* gaseous HfCpBr3⁻, doublet, anion of: tribromo(cyclopentadienyl)hafnium: ωB97X-D3(BJ) smallest Br–Hf–Cp(centroid) angle 112 °, largest Br–Hf–cyclopentadienyl angle 124 °